Simulation summary

## trigonal TiNb2Zr3N6 in P3m1
GGA-PBEsol results
bulk modulus: 289 GPa